Computed values

[DFT (r2SCAN)] Sc3Ir4Ga [R-3m, #166]: colour parameter L* = 76, a* = 1, CIELAB b* = 11, CIE 1976 a,b chroma = 11
[DFT (r2SCAN)] Cr5Ir [P4/mmm, #123]: colour parameter L* = 80, a* = -1, CIELAB b* = 1, CIE 1976 a,b chroma = 1
[DFT (r2SCAN)] NiPdSi2 [Pmc2_1, #26]: colour parameter L* = 76, a* = -1, CIELAB b* = -1, CIE 1976 a,b chroma = 1
[DFT (r2SCAN)] ScCuZnIn [F-43m, #216]: colour parameter L* = 80, a* = 2, CIELAB b* = 7, CIE 1976 a,b chroma = 7
[DFT (r2SCAN)] BaGaSn3 [I4mm, #107]: colour parameter L* = 82, a* = 1, CIELAB b* = -4, CIE 1976 a,b chroma = 4
[DFT (r2SCAN)] La3Rh4Al7 [C2/m, #12]: colour parameter L* = 81, a* = 1, CIELAB b* = 5, CIE 1976 a,b chroma = 5
[DFT (r2SCAN)] CaFeAl9 [P63/mmc]: colour parameter L* = 84, a* = 0.00, CIELAB b* = -3, CIE 1976 a,b chroma = 3
[DFT (r2SCAN)] Y2Cu5Ga5 [Pmmm, #47]: colour parameter L* = 79, a* = 4, CIELAB b* = 3, CIE 1976 a,b chroma = 5
[DFT (r2SCAN)] NiAl (nickel monoaluminide) [Pmmn, #59]: colour parameter L* = 71, a* = -2, CIELAB b* = 1, CIE 1976 a,b chroma = 2
[DFT (r2SCAN)] TaNiRuRh [Pmmm, #47]: colour parameter L* = 83, a* = -2, CIELAB b* = 0.00, CIE 1976 a,b chroma = 2
[DFT (r2SCAN)] Ti3PtO [I4/mcm]: colour parameter L* = 76, a* = 4, CIELAB b* = 2, CIE 1976 a,b chroma = 4
[DFT (r2SCAN)] MgGa [Pmma, #51]: colour parameter L* = 92, a* = 2, CIELAB b* = 9, CIE 1976 a,b chroma = 9
[r²SCAN+rVV10] Sc2PTe2 [R-3m, #166]: colour parameter L* = 60, a* = 3, CIELAB b* = -7, CIE 1976 a,b chroma = 8
[DFT (r2SCAN)] Ir2HfSn [P6_3/mmc, #194]: colour parameter L* = 74, a* = -2, CIELAB b* = -3, CIE 1976 a,b chroma = 3
[DFT (r2SCAN)] BaSrCuGe2Si [Fmmm]: colour parameter L* = 71, a* = -2, CIELAB b* = 0.00, CIE 1976 a,b chroma = 2
[DFT (r2SCAN)] Pd2In [C2/m, #12]: colour parameter L* = 81, a* = 0.00, CIELAB b* = 7, CIE 1976 a,b chroma = 7
[DFT (r2SCAN)] Y6Zn5Si [Cmmm, #65]: colour parameter L* = 78, a* = 1, CIELAB b* = 1, CIE 1976 a,b chroma = 1
[DFT (r2SCAN)] Nb2MoB2 [P4/mbm, #127]: colour parameter L* = 78, a* = -1, CIELAB b* = -1, CIE 1976 a,b chroma = 1
[DFT (r2SCAN)] Nb6W2Mo [C2/m, #12]: colour parameter L* = 81, a* = 2, CIELAB b* = 0.00, CIE 1976 a,b chroma = 2
[DFT (r2SCAN)] MgIrPtB [Amm2, #38]: colour parameter L* = 77, a* = 2, CIELAB b* = 8, CIE 1976 a,b chroma = 8
[DFT (r2SCAN)] TiVAl2 [P4/mmm, #123]: colour parameter L* = 77, a* = 1, CIELAB b* = -1, CIE 1976 a,b chroma = 2
[DFT (r2SCAN)] TiNbMn2 [P4/mmm, #123]: colour parameter L* = 80, a* = -2, CIELAB b* = -1, CIE 1976 a,b chroma = 2
[DFT (r2SCAN)] SrPdPt2 [R-3m, #166]: colour parameter L* = 83, a* = 0.00, CIELAB b* = 6, CIE 1976 a,b chroma = 6
[r²SCAN+rVV10] PdBi4 [P4/nbm, #125]: colour parameter L* = 85, a* = -1, CIELAB b* = 3, CIE 1976 a,b chroma = 3